DFT results

Within optPBE-vdW, the (11-20) YNi4GaAl2 surface (space group R-3m) (film thickness 10.0 Å) is found to have a density of states within about 0.2 eV of the Fermi level of 0.581 states/eV per atom. K2O6IBr (space group R3m) was studied in SCAN, where its volume equals 17 Å³/atom. Si_Al (6-fold site) in Y3Pd2Al7 (space group R-3m) (3.57% Si doping) was studied in r2SCAN, where its lattice constant a equals 5.481 Å, its lattice constant c equals 25.90 Å, its mean distance from the doped site to its 6 nearest neighbours equals 2.781 Å and its change in volume per atom equals -0.518 %. Sc_Hf in full-Heusler HfNi2Sn (site fraction 1/8) was studied in PBEsol, where its substitution energy equals -0.4 eV.